Calculated properties

DFT-r2SCAN run on silicon (Fd-3m), substitutional Zr on the Si site at the 90° Shockley partial dislocation, Burgers vector 1/6⟨112⟩, line along ⟨110⟩, glide plane (111), core structure: glide set, with the single-period reconstruction, one defect per 15.4 Å of line finished: distance from Zr to its nearest atom (in the bulk, charge 0) = 2.54 Å, Löwdin charge of Zr (in the bulk, charge 0) = 0.62 e, relaxation volume (in the bulk, charge 0) = 6.6 Å³
DFT-r2SCAN run on interstitial Zr in amorphous HfO2, net charge +3, mean of per-cell minimum-energy sites (remark: this method missed its lab check; a learned potential made the glass; charge or spin leaves the guest in some cells) finished: distance from Zr to its nearest atom = 2.04 Å